DFT results

CuAu-ordered Ga<sub>0.5</sub>Al<sub>0.5</sub>N (space group P-4m2) was studied in hybrid DFT (HSE06), where its mean atomic volume equals 10.9 Å³ per atom.